Simulation summary

DFT (r2SCAN) gives HfOSe (P2₁3, #198) a modulus of rigidity of 61.2 GPa, a Young's modulus of elasticity of 160 GPa, a Poisson ratio of 0.31, a mass density of 9.28 g cm⁻³, a B of 141 GPa and an elastic anisotropy index Aᵁ of 0.03. DFT (r2SCAN) gives Ti4Rh7Ge6 (Im-3m) a modulus of rigidity of 88.6 GPa, a Young's modulus of elasticity of 231 GPa, a Poisson ratio of 0.30, a mass density of 8.84 g cm⁻³, a B of 193 GPa and an elastic anisotropy index Aᵁ of 0.00. r2SCAN+U predicts that SrMoF₅ (C2/c, #15) has a modulus of rigidity of 22.5 GPa, a Young's modulus of elasticity of 60.7 GPa, a Poisson ratio of 0.35, a mass density of 3.76 g cm⁻³, a B of 66.9 GPa and an elastic anisotropy index Aᵁ of 10. DFT (r2SCAN) predicts that Ca4GaSb (P4/mmm) has a modulus of rigidity of 22.0 GPa, a Young's modulus of elasticity of 53.9 GPa, a Poisson ratio of 0.22, a mass density of 2.89 g cm⁻³, a B of 32.5 GPa and an elastic anisotropy index Aᵁ of 0.26. DFT (r2SCAN) gives Hf3Co2Ru (P4/mmm) a modulus of rigidity of 90.5 GPa, a Young's modulus of elasticity of 230 GPa, a Poisson ratio of 0.27, a mass density of 12.8 g cm⁻³, a B of 169 GPa and an elastic anisotropy index Aᵁ of 0.11. DFT (r2SCAN) gives Hf₃ZnO (Cmcm, #63) a modulus of rigidity of 89.1 GPa, a Young's modulus of elasticity of 226 GPa, a Poisson ratio of 0.27, a mass density of 12.7 g cm⁻³, a B of 161 GPa and an elastic anisotropy index Aᵁ of 0.50. DFT (r2SCAN) gives Zr₄CoGe₃ (Pm, #6) a modulus of rigidity of 73.2 GPa, a Young's modulus of elasticity of 185 GPa, a Poisson ratio of 0.27, a mass density of 7.22 g cm⁻³, a B of 133 GPa and an elastic anisotropy index Aᵁ of 0.56. DFT (r2SCAN) predicts that HfZr₂Pd₄As₄ (Pm, #6) has a modulus of rigidity of 56.3 GPa, a Young's modulus of elasticity of 148 GPa, a Poisson ratio of 0.32, a mass density of 9.05 g cm⁻³, a B of 134 GPa and an elastic anisotropy index Aᵁ of 0.23. DFT (r2SCAN) gives Gd₃MnGaS₇ (P6₃, #173) a modulus of rigidity of 36.3 GPa, a Young's modulus of elasticity of 91.2 GPa, a Poisson ratio of 0.26, a mass density of 5.36 g cm⁻³, a B of 62.1 GPa and an elastic anisotropy index Aᵁ of 0.17. r2SCAN+rVV10 predicts that Ag3VTe4 (P-43m) has a modulus of rigidity of 8.2 GPa, a Young's modulus of elasticity of 21.9 GPa, a Poisson ratio of 0.33, a mass density of 5.83 g cm⁻³, a B of 21.9 GPa and an elastic anisotropy index Aᵁ of 0.56. DFT (r2SCAN) gives ScInF₄ (C2/c, #15) a modulus of rigidity of 21.2 GPa, a Young's modulus of elasticity of 50.1 GPa, a Poisson ratio of 0.18, a mass density of 4.04 g cm⁻³, a B of 25.6 GPa and an elastic anisotropy index Aᵁ of 1.4. r2SCAN+rVV10 predicts that C₁₂H₂₄N₃O₁₂Tb (R3, #146) has a modulus of rigidity of 11.8 GPa, a Young's modulus of elasticity of 29.6 GPa, a Poisson ratio of 0.25, a mass density of 2.14 g cm⁻³, a B of 19.3 GPa and an elastic anisotropy index Aᵁ of 0.33.